Simulation summary

When Co4Ga3Ge in Im-3m is calculated with DFT (r2SCAN) (remark: the magnetic order is undecided), the largest atomic magnetic moment is 0.85 Bohr magnetons, the net magnetization is 0.00 T, the Fermi-level spin polarization magnitude is 0.00 % and the energetic preference for ferromagnetism over the lowest-lying alternative ordering is -1 meV per magnetic atom.

When Fe8Pt in #139 is calculated with DFT (r2SCAN), the largest atomic magnetic moment is 3.12 Bohr magnetons, the net magnetization is 2.38 T, the Fermi-level spin polarization magnitude is 53 % and the energetic preference for ferromagnetism over the lowest-lying alternative ordering is 11 meV per magnetic atom.

When Sr2CuCrO3S in P4/nmm is calculated with DFT (r2SCAN), the largest atomic magnetic moment is 2.23 Bohr magnetons, the net magnetization is 0.00 T and the energetic preference for ferromagnetism over the lowest-lying alternative ordering is -11 meV per magnetic atom.

When ScTi2Ga4 in #139 is calculated with DFT (r2SCAN), the largest atomic magnetic moment is 0.66 Bohr magnetons, the net magnetization is 0.00 T, the Fermi-level spin polarization magnitude is 0.00 % and the energetic preference for ferromagnetism over the lowest-lying alternative ordering is -11 meV per magnetic atom.